First-principles data

According to LAK on r²SCAN geometries, Ge (Fd-3m) doped with 0.781 at.% substitutional V (3.4×10²⁰ cm⁻³) (neutral dopants arranged periodically, fixed undoped r2SCAN cell, without spin-orbit interaction, Ec evaluated at L) (remark: not checked against measurements) has an energy of the conduction valley at Γ relative to the band edge (undoped host) of 0.032 eV, a change on doping in the energy of the conduction valley at Γ relative to the band edge of -0.002 eV and an energy of the conduction valley at 0.81 of the way from Γ to X relative to the band edge (undoped host) of 0.300 eV.